DFT results

Calculations on Ti4GaSi [I422, no. 97] with BEEF-vdW yield an atomic volume of 16 Å³/atom.
Calculations on Ba2Ag2SeTeF2 [P4mm, no. 99] with HISS+SOC yield an atomic volume of 24 Å³/atom.